{"compound": "Li2AuBi", "space_group": "No. 216", "system": "after r2SCAN structural relaxation", "method": "r2SCAN + Boltzmann transport with a constant mean free path", "remark": "not checked against measurements; the lattice has imaginary phonons at 295 K in one or more functionals", "transverse orbital magnetoresistance Δρ/ρ at Bλ = 100 T nm (averaged over three axes) [%]": 3.7, "transverse orbital magnetoresistance Δρ/ρ at Bλ = 1000 T nm (averaged over three axes) [%]": 110, "longitudinal Lorentz-force magnetoresistance Δρ/ρ0 (three-axis mean, B × mean free path = 100 T nm) [%]": 4.0, "longitudinal Lorentz-force magnetoresistance Δρ/ρ0 (three-axis mean, B × mean free path = 1000 T nm) [%]": 82}
{"compound": "splitting of CH3C(C)CH* into CH3CC* and CH* on the Mo3Si(110) surface with silicon as the outermost layer", "method": "r2SCAN+rVV10//rev-vdW-DF2", "remark": "the same calculation in rev-vdW-DF2 missed its lab check", "intrinsic activation energy of the surface step, from the adsorbed reactant [eV]": 1.71}
{"compound": "planar-constrained layered hexagonal phase of GaN with 4.17% of the cations replaced by Be and 4.17% of the anions by O", "system": "no applied stress, one SQS realization with cell contents Ga46Be2N46O2", "method": "GGA-PBEsol", "remark": "not checked against measurements", "total energy relative to the wurtzite structure [meV per formula unit]": 443.5}
{"compound": "cubic strontium titanate", "system": "lanthanum on the strontium site", "method": "DD-RSH-CAM", "remark": "this method missed its lab check on levels", "ZPL for capture of a valence-band hole (initial charge state 0) [eV]": 3.96, "E_rel (h⁺ capture at q = 0) [eV]": 0.82, "average phonon energy for hole capture in charge state 0 [meV]": 96, "classical hole capture barrier from the configuration coordinate diagram (initial charge 0) [eV]": 3.00, "PL peak position for radiative hole capture by the 0 charge state [eV]": 3.14, "full width at half maximum of the emission band at 300 K for hole capture at charge 0 [eV]": 0.68}
{"compound": "InGaZnO4 (amorphous, low density, 5.53 g/cm³)", "system": "In atom (neighbours O at 2.09, 2.10, 2.20, 2.20, 2.20 and 2.49 Å; nearest metal Ga at 3.12 Å), quenched, defect-free, sample ID 1", "method": "HSE06 ΔSCF on r2SCAN geometries", "remark": "not checked against measurements; a learned potential made the glass", "ΔEB(In 3d) with respect to the pristine-film In average [eV]": -0.15}
{"compound": "W adatom on free-standing N-doped monovacancy graphene, with the 3 atoms around the C vacancy replaced by N", "system": "where the adatom comes to rest", "method": "r2SCAN+rVV10", "net Bader charge of W [e]": 1.43, "atomic moment of tungsten by Hirshfeld analysis [Bohr magnetons]": 1.73, "total spin magnetic moment [Bohr magnetons]": 1, "shortest W-N distance [Å]": 1.90}
{"compound": "HfO2 in the tetragonal P42/nmc phase with 18.8% germanium substitution on the cation sublattice", "system": "no applied stress, one SQS realization with cell contents Hf26Ge6O64", "method": "r²SCAN", "remark": "not checked against measurements; the tetragonal cell is distorted, and is tetragonal only on average", "mean high-frequency relative permittivity": 4.57}
{"compound": "reaction TaO(NH2)2(g) → TaO(NH2)(g) + NH2(g)", "method": "B2GP-PLYP-D3(BJ)//ωB97X-D3(BJ)", "remark": "not checked against measurements", "bond dissociation energy (BDE) at 0 K [eV]": 4.68}
{"compound": "the gas-phase ion-pair formation e⁻ + ZnH(OH) → Zn(OH)⁺ + H⁻ + e⁻", "method": "r2SCAN-D4//ωB97X-D3(BJ)", "remark": "not checked against measurements", "0 K thermochemical limit for the reaction [eV]": 11.58}
{"compound": "bare TiN(100) slab", "system": "reaction TiCl4 → TiCl3* + Cl* at a full inhibitor layer of butanethiol (bound by BuSH → C4H9S* + ½ H2; 5.6 per nm²), surface cell area 1.78 nm²", "method": "r2SCAN+rVV10", "remark": "not checked against measurements; other bonds change too; the inhibitors move aside, over an unknown barrier; the reference layer relaxed to a lower form", "reaction energy from the separated reactants to the adsorbed products [eV]": 0.85}
{"compound": "gaseous tetrakis(trifluorophosphine)platinum (Pt(PF3)4)", "system": "Pt atom (bonded to 4 P), isolated-molecule calculation", "method": "r2SCAN ΔSCF on r2SCAN+rVV10 geometries", "remark": "its lab check passed, but lacked some of these elements; its calibration, in a metal, may not carry over; less sure for a transition metal in a compound", "Pt 4f7/2 binding energy (referenced to the vacuum level, calibrated to one measured line) [eV]": 80.66}
{"compound": "O vacancy near an interface of the Hf0.5Zr0.5O2/SiO2/Si(001) stack", "system": "0.8 Å into the amorphous SiO2 from interface 3, the second interface of SiO2 with Hf0.5Zr0.5O2, at a site bonded to 1 Hf + 1 Si + 1 Zr", "method": "HSE", "remark": "one site in one model; the defect moves or rebonds away from this site", "net spin moment, q = 0 [Bohr magnetons]": 0.00, "d_min(Hf-Zr) across the vacancy, q = 0 [Å]": 3.36}
{"compound": "otherwise clean GaAs(001) with the β2(2×4) reconstruction", "system": "reaction H2(g) + Cl* → H* + HCl(g) (exchange with a surface group; the molecule's H atom bonds to the surface group's Cl atom, and the rest of the molecule stays on the surface) at a surface Ga atom at the trench's edge, adjacent As-H group, surface supercell of 2.55 nm²", "method": "transition-state theory on HSE06-D3(BJ)//r2SCAN+rVV10", "remark": "not checked against measurements", "log10(rate/s⁻¹) per free site from the gas at 1 Torr, 400 °C": -6.9, "log10(rate/s⁻¹) per free site from the gas at 1 Torr, 550 °C": -4.9, "log10(rate/s⁻¹) per free site from the gas at 1 Torr, 700 °C": -3.6}
{"compound": "aqueous-phase reaction between HCl and GeH2(GeH3)2 forming GeH2Cl(GeH3) and GeH4", "system": "1 mol dm⁻³ in pure water, undissociated forms, no explicit solvent", "method": "ωB97M-V/SMD//B3LYP-D4", "remark": "checked against only a few measurements", "reaction free energy at 25 °C [kJ/mol]": -45.0, "electronic reaction energy ΔE [kJ/mol]": -40.9}
{"compound": "B-substituted AlN in the layered hexagonal phase, kept flat, with B at 4.17% cation-site occupancy", "system": "on a wurtzite-phase (0001) template at +2% epitaxial strain, single quasirandom Al46B2N48 supercell", "method": "r²SCAN", "remark": "the same calculation in HSE06 missed its lab check", "theoretical E_gap (counting any defect levels) [eV]": 3.94}
{"compound": "gas-phase negative ion production via e⁻ + CH2=CHCN → CH2CCN + H⁻", "system": "parent molecule: acrylonitrile", "method": "B2GP-PLYP-D3(BJ)//ωB97X-D3(BJ)", "remark": "not checked against measurements; spin-contaminated", "0 K thermochemical limit for the reaction [eV]": 4.02}
{"compound": "bixbyite indium oxide", "space_group": "No. 206", "system": "nitrogen on the oxygen site neighboring germanium on the indium site, charge +3, spin 1/2, on the In site with 6 O at a mean 2.19 Å, about C1 symmetry, nucleus: O with 1 N at 1.35 Å and 2 In at 2.30 to 2.33 Å, 1.35 Å from the atom with the most spin", "method": "r2SCAN on HSE06 geometries", "remark": "in a test radical the isotropic part was over 25% off the all-electron value", "Fermi contact hyperfine coupling a_iso of ¹⁷O [MHz]": -38.2, "anisotropic part b of the ¹⁷O hyperfine interaction (A∥ = a_iso + 2b) [MHz]": -39.2}
{"compound": "gas-phase reaction B(allyl)Me2 → BMe2 + allyl", "method": "a collision-limit estimate on r2SCAN-D4//PBE0-D3(BJ)", "remark": "not checked against measurements", "maximum possible log10 k∞ at 200 °C, k∞ in s⁻¹": -16.9, "maximum possible log10 k∞ at 300 °C, k∞ in s⁻¹": -10.6, "maximum possible log10 k∞ at 400 °C, k∞ in s⁻¹": -6.2}
{"compound": "amorphous Ga-Zn oxide (Ga:Zn = 2:1)", "system": "Zn atom (neighbours O at 1.91, 1.94, 1.97 and 2.02 Å; nearest metal Ga at 2.97 Å; 4.32 Å from the defect) at an O vacancy (charge +1; the missing O was bonded to 2 Ga and 1 Zn; nearest metals Ga at 1.8 Å, Zn at 2.4 Å, Ga at 3.0 Å, Ga at 3.1 Å and Ga at 3.2 Å)", "method": "LAK on r2SCAN geometries", "remark": "a learned potential made the glass; this form is never the stable one in HSE06", "s-channel spin population in the atom's projector augmented-wave sphere [electrons]": 0.002, "p-projected spin density integrated over the atomic PAW sphere [electrons]": 0.002, "net spin of d character in the atom's projector augmented-wave sphere [electrons]": 0.002}
{"compound": "heavily Ge-doped 4H-SiC (P6_3mc) with 2.08% substitution on the C sublattice (1.0×10²¹ cm⁻³)", "system": "charge-neutral periodic doping, quasicubic site bonded to 4 silicon atoms, cell fixed to the undoped r2SCAN lattice, dopant site symmetry 3m, no spin-orbit interaction", "method": "HSE06 on r2SCAN geometries", "remark": "not checked against measurements; another form is close in energy, and other methods may prefer it", "ΔE on doping of the lowest split VBM level [eV]": -0.306, "Bloch spectral weight of the lowest level of the split VBM [%]": 43, "Ev(doped) − Ev(undoped) for the second-lowest sublevel of the split edge [eV]": 0.351, "spectral weight of the second-lowest sublevel of the split valence band edge [%]": 52}
{"compound": "Pca2_1 HfO2 (001) slab in vacuum (6 cation layers)", "system": "polar axis c, with 1 × (O²⁻ added on the positive face and O²⁻ taken off on the negative face) per 26 Å² cell, faces named by its polarization as cut", "method": "r2SCAN on r2SCAN+rVV10 geometries", "remark": "not checked against measurements; the film left that phase as it relaxed, and what it became depends on the search; rough, as the bare film leaves this phase", "energy change ΔE on adding charges to the faces of the bare film, per pair (negative if exothermic) [eV]": -0.001}
{"compound": "CaPtAl", "space_group": "No. 62", "system": "at the r2SCAN equilibrium geometry, lattice constants ordered b < a < c", "method": "r²SCAN", "product of bulk resistivity and electron mean free path for current along a, with constant mean free path [×10⁻¹⁶ Ω m²]": 17.8, "product of bulk resistivity and electron mean free path for current along b, with constant mean free path [×10⁻¹⁶ Ω m²]": 10.1, "resistivity–mean free path product for transport along c, constant-λ approximation [×10⁻¹⁶ Ω m²]": 34.5, "resistivity times electron mean free path (same λ for all states, from the directional mean of the conductivity) [×10⁻¹⁶ Ω m²]": 16.3}
{"compound": "F adlayer on the Si-terminated TaSi2(10-12) surface", "system": "supercell area of 1.53 nm²", "method": "rev-vdW-DF2", "remark": "the surface itself rearranges; may be far too high, as forms that rebuild the surface were set aside", "eΦ at an adsorbate coverage of 15.7 per nm² [eV]": 6.37, "average Bader charge per adsorbate at a coverage of 15.7 nm⁻² [e]": -0.85, "eΦ at an adsorbate coverage of 19.6 per nm² [eV]": 6.66, "average Bader charge per adsorbate at a coverage of 19.6 nm⁻² [e]": -0.84}
{"compound": "bare Ir(111) surface", "system": "surface Ir atom (bonded to 9 Ir, and to Si of the adsorbate; 0.1 Å above the adsorbate-free surface's top heavy atom) beside reacted SiMe2Cl2 (split into C2H6ClSi (on Ir) and Cl (on Ir)), coverage 0.98 × 10¹⁴ cm⁻²", "method": "r2SCAN on r2SCAN+rVV10 geometries", "remark": "other products may be lower", "Bader effective charge of iridium in the ground state [e]": -0.63, "Ir Bader charge (core-hole state, incl. hole charge) [e]": -0.73}